Simulation summary

According to PBEsol+D3, ordered Mg₀.₂Cd₀.₈Te (No. 160) (remark: doubtful: it includes the strain energy of another functional's geometry) has an energy of formation of -0.36 eV/atom.
According to DFT (r2SCAN), Hf₂TiGa₂ (No. 127) has an energy of formation of -0.53 eV/atom.
According to rev-vdW-DF2, Ni2TeSe3 (C2/m) has an energy of formation of -0.29 eV/atom.
At the vdW-DF-cx level, YZrGe (No. 129) (remark: doubtful: it includes the strain energy of another functional's geometry) shows an energy of formation of -0.79 eV/atom.
According to DFT (r2SCAN), Ba₂SiTe₄ (No. 40) has an energy of formation of -1.27 eV/atom.
According to DFT-PBEsol, Sn₅Pb₃S₂Se₂Te₄ (No. 107) has an energy of formation of -0.37 eV/atom.
According to LAK, Ga2GeO5 (Pnnm) (remark: doubtful: it includes the strain energy of another functional's geometry) has an energy of formation of -2.09 eV/atom.
According to DFT-PBEsol, B₄NP₂As (No. 8) has an energy of formation of -0.19 eV/atom.
At the rev-vdW-DF2 level, ordered TaNiGe₀.₅Si₀.₅ (No. 26) (remark: doubtful: it includes the strain energy of another functional's geometry) shows an energy of formation of -0.55 eV/atom.
At the r2SCAN+D3(BJ) level, CuNb₂Se₆ (No. 12) shows an energy of formation of -0.69 eV/atom.
At the DFT (r2SCAN) level, NbTe₂ (No. 194) (remark: doubtful: it includes the strain energy of another functional's geometry) shows an energy of formation of -0.52 eV/atom.
At the PET-OMAD-S (machine-learned potential) level, Hf6CuTe2 (P-62m) shows an energy of formation of -0.44 eV/atom.